Simulation summary

## a-InGaZnO (In:Ga:Zn = 2:1:3), Zn atom (bonded to 4 O at 1.93 to 2.00 Å), pristine, quenched model 6
LAK on r2SCAN geometries results
remark: such values missed their lab check; a learned potential made the glass
⁶⁷Zn NQCC (C_Q): -20.1 MHz

## the second transition state in the aqueous cleavage of the Si-Ge bond of Si(OH)F2-GeH3 (a cluster model of SiGe) by water, 3 further explicit waters, in pure water, associative path; at this point: Si-Ge breaks
ωB97M-V/SMD//B3LYP-D4 results
Wiberg bond index of the Si–Ge bond to the leaving group: 0.17
q_IAO(central Si): 2.01 e
IAO charge q(Ge) of the leaving atom: -0.39 e

## Mn atom inserted into amorphous HfO₂, net charge +2, mean of the cells
r2SCAN meta-GGA results
remark: a learned potential made the glass
Bader charge of Mn at the migration saddle point: 1.43 e
total spin moment at the transition state (TS) of the hop: 5 μ_B
minimum Mn–neighbour separation at the saddle point of the migration path: 1.93 Å
saddle-point strain energy of the amorphous network during migration: 3.51 eV

## clean Mo(110), band of the Mo-B stretch of B bonded to two Cl and three Mo (mixed with the B-Cl stretch of Cl bonded to B and two Mo; one mode per cell) at the reacting site after the step BCl3 → BCl2* + Cl*, 1.1 nm² surface cell
DFT (PBEsol) results
remark: not checked against measurements; the product may have lower forms
IR intensity per cell from the dynamic dipole normal to the surface: 0.2 km/mol